First-principles data

Task: estimate the r2SCAN+rVV10 result for amorphous 37.4Al$_{2}$O$_{3}$–37.4TiO$_{2}$–18.7ZrO$_{2}$–6.5Bi$_{2}$O$_{3}$ (mol%) (remark: a learned potential made the glass; this method failed its lab check; its conductivities tend to be low).
Answer: Allen-Feldman thermal conductivity (600 K) 1.34 W/(m K)

Task: estimate the r2SCAN+rVV10 result for amorphous Ge22Sb10Se39Te29 (remark: a learned potential made the glass; this method failed its lab check; its conductivities tend to be low).
Answer: Allen-Feldman thermal conductivity (100 K) 0.122 W/(m K), Allen-Feldman thermal conductivity (150 K) 0.128 W/(m K), Allen-Feldman thermal conductivity (200 K) 0.130 W/(m K), Allen-Feldman thermal conductivity (250 K) 0.131 W/(m K), Allen-Feldman thermal conductivity (400 K) 0.133 W/(m K) and Allen-Feldman thermal conductivity (500 K) 0.133 W/(m K)

Task: estimate the r2SCAN+rVV10 result for amorphous Ge$_{26}$As$_{19}$Sn$_{5}$Te$_{50}$ (remark: a learned potential made the glass).
Answer: harmonic heat capacity (100 K) 0.186 J/(g K), harmonic heat capacity (150 K) 0.213 J/(g K), harmonic heat capacity (200 K) 0.225 J/(g K), harmonic heat capacity (250 K) 0.231 J/(g K), harmonic heat capacity (300 K) 0.234 J/(g K) and harmonic heat capacity (400 K) 0.238 J/(g K)

Task: estimate the r2SCAN+rVV10 result for amorphous Sb$_{43}$Si$_{20}$Te$_{37}$ (remark: a learned potential made the glass; its conductivities tend to be high).
Answer: Cahill-Pohl minimum thermal conductivity at 300 K 0.28 W/(m K), Cahill-Pohl minimum thermal conductivity at high temperature 0.28 W/(m K), longitudinal speed of sound 2.45 km/s and transverse speed of sound 1.37 km/s

Q: What does HSE06 give for amorphous 29.9Al$_{2}$O$_{3}$–58.4SiO$_{2}$–11.7TiO$_{2}$ (mol%) (remark: a learned potential made the glass)?
A: The theoretical gap with tail states is 4.422 eV.

Task: estimate the r²SCAN result for amorphous 70.8SnO$_{2}$–12.4Ga$_{2}$O$_{3}$–16.9ZnO (mol%) (remark: a learned potential made the glass).
Answer: static dielectric constant 15.054

Q: What does r²SCAN give for amorphous Ga39Sn36Zn25 oxide (remark: a learned potential made the glass)?
A: The static dielectric constant is 13.348.

Q: What does r²SCAN give for a C-on-O substitution ($\mathrm{C_{O}}$) in amorphous In$_{40}$O$_{60}$ (mean value for the sites sampled) (remark: the same calculation in HSE06 failed its lab check; a learned potential made the glass; only 1 of 6 sites gave a value)?
A: The transition level above valence band (+2/0) is 2.08 eV.